Calculated properties

formula, space group, functional, remark, result
Ba2TbOsO6, Fm-3m, r2SCAN, 4f levels left out, computed min. direct gap 0.98 eV; computed Eg^SOC 0.71 eV
VUNaO5, No. 15, HSE06, -, computed min. direct gap 2.26 eV
CoFeRhS4, P4122, HSE06, -, computed min. direct gap 1.14 eV
Ga2InNaCl8, No. 147, HSE06, -, computed min. direct gap 5.74 eV; computed Eg^SOC 5.49 eV
Tl2Pb3HfSe6, C2/m, r2SCAN+rVV10, -, computed min. direct gap 1.16 eV; computed Eg^SOC 0.45 eV
TiGa2Ba3O8, No. 164, HSE06, -, computed min. direct gap 4.43 eV; computed Eg^SOC 4.28 eV
KNaZnTe2, C2/c, HSE06, -, computed min. direct gap 2.67 eV; computed Eg^SOC 2.48 eV; computed lowest direct bandgap including spin-orbit interaction 2.48 eV
Cu4BaSe3, No. 63, HSE06, -, computed min. direct gap 0.88 eV; computed Eg^SOC 0.67 eV; computed lowest direct bandgap including spin-orbit interaction 0.86 eV